Computed values

- ordered Ga0.25Al0.75P (space group P-43m, #215), Sc-on-Al substitution, ordered alloy: DD-RSH-CAM minimum Sc–P interatomic distance in charge state 0 2.52 Å, off-centre displacement of the Sc atom at charge 0 0.01 Å